Calculated properties

crystal	system	method	mean Born effective charge of Al (perpendicular to c) [e]	mean Born effective charge of Al (along c) [e]	mean Born effective charge of N (perpendicular to c) [e]	mean Born effective charge of N (along c) [e]
wurtzite AlN	(0001) film at -3% biaxial strain	r2SCAN+rVV10	2.52	2.66	-2.52	-2.66